Computed values

crystal	case	functional	remark	result
C occupying one Si site near the interface between (1-100)-oriented 4H-SiC and its SiO2 overlayer	1.3 Å deep in the 4H-SiC at interface 2, bonded to 3 C atoms and 1 O atoms	hybrid DFT (HSE06)	one site in one model; includes a wider rearrangement of the stack; its rebonding leaves an atom further out short of a bond; this method missed its lab check	Hubbard U of the defect level, U_eff, with q = +1 as the middle charge state 0.75 eV
V_Ga near the interface of SiO2 with the (1-100) face of GaN	6.3 Å into the GaN from interface 1, site bonded to 4 N	TASK	one site in one model; the same calculation in HSE06 missed its lab check	Hubbard U of the defect level, U_eff, with q = -1 as the middle charge state 0.41 eV; Hubbard U of the defect level, U_eff, with q = -2 as the middle charge state 0.52 eV